First-principles data

Experiment gives Rh2LaGe2 (CeAl2Ga2 type, I4/mmm) at ambient pressure a = 4.184, c = 10.541 Å. Calculations on Rh$_2$LaGe$_2$ [I4/mmm] (under 8 GPa pressure) with LDA yield an a-axis lattice constant of 4.062 Å, a cell parameter along the c axis of 10.25 Å, a theoretical density of 9.617 g/cc, a mean distance to the closest neighbouring atom of 2.554 Å and an avg. NN distance at the Rh site (4 neighbors) of 2.408 Å.